| formula | case | theory | remark | ¹⁷O quadrupolar coupling constant C_Q [MHz] |
|---|---|---|---|---|
| non-crystalline InGaZnO4 formed by cooling at 270 kelvin per picosecond | O atom (bonded to 2 Ga and 1 Zn at 1.88 to 2.00 Å), sample 7, generated by quenching, no defect introduced | HSE06 on r²SCAN geometries | such values missed their lab check; a learned potential made the glass | 5.10 |